Simulation summary

At the rev-vdW-DF2 level, O3 adsorbed on the Rh(211) surface precovered with 7.5 × 10^14 O atoms/cm² (slab area 1.07 × 10⁻¹⁴ cm² per cell) (remark: a stray imaginary mode, so a lower structure may lie near; an adsorbed state may be short-lived; it may split as it lands) shows a shortest O-Rh distance (adsorbate O, surface Rh) of 2.02 Å and a longest oxygen-oxygen bond length in the adsorbate of 1.47 Å.